{"formula": "TaGeSi", "sg": "Fdd2", "xc": "PBE", "calculated energy gap [eV]": 0.00, "measured": "TaGeSi (phase not stated): band gap 0 eV (metallic, no gap)"}
{"formula": "Hf₂ZrTiNb₂N₆", "sg": "#5", "xc": "PBEsol", "volume [A^3/atom]": 10.9}
{"formula": "InAlAsSb", "sg": "P3m1", "case": "(11-20) surface, 13.0 Å film", "xc": "PBE", "surface formation energy [J/m2]": 0.43}
{"formula": "Cu₂Al₃", "sg": "#164", "case": "Au(Cu), 1 in 12", "xc": "r²SCAN", "substitution energy [eV]": -0.26}
{"formula": "Cd6S4TeSe", "sg": "C222", "xc": "PBE", "density ρ [g/cm³]": 4.959, "average distance from each atom to its closest neighbor [angstrom]": 2.610, "cell parameter a [angstrom]": 6.092, "unit-cell parameter b [angstrom]": 18.21, "c lattice constant [angstrom]": 6.092, "average bond length from Se to its 4 closest atoms [angstrom]": 2.676}
{"formula": "carbon", "sg": "#148", "case": "(10-11) surface plane, 7.1 Å film, hydrogen-capped", "xc": "HSE06@PBE", "calculated energy gap [eV]": 3.97, "measured": "bulk C (diamond, Fd-3m): band gap 5.3 eV (300 K)"}
{"formula": "ScIn3O6", "sg": "R3", "case": "neutral In vacancy (site 1 of 3), 30-atom cell", "xc": "PBE", "total magnetic moment per cell [Bohr magnetons]": 2.999, "maximum site-projected spin moment [Bohr magnetons]": 0.454}
{"formula": "NiClI", "sg": "#160", "case": "two-dimensional structure, 1 layer", "xc": "HSE06", "remark": "doubtful", "electron affinity χ [eV]": 3.63}